First-principles data

According to LC-ωPBE-D3(BJ)/SMD//B3LYP-D4 with no outer waters, the aqueous conversion of [Ca(HPO4)(H2O)7] (dodecahedral, singlet, ligand bound by 1 phosphoryl O, protonated at phosphoryl O) to [Ca(HPO4)(H2O)6] (pentagonal bipyramidal, singlet, ligand bound by 1 phosphoryl O, protonated at phosphoryl O) (balanced by liquid water; ligand, in any protonation state: phosphate) (remark: not checked against measurements) has a standard Gibbs energy change at 25 °C of -9.6 kJ mol⁻¹. According to r2SCAN+rVV10, a top In atom (originally bonded to 5 O) carrying 2 OiPr (the surface has 2 H on its O atoms) on clean (111) surface of bixbyite In2O3 (1.78 nm² slab cell) (remark: a state may be metastable) has an atoms-in-molecules (AIM) Bader charge of In of 1.90 e, a total Bader charge of the ligands of -1.29 e, an outward atomic displacement of In of -0.07 Å, a shortest bond length between the In atom and the surface of 2.08 Å and a number of bonds anchoring the indium atom to the surface that remain of 3.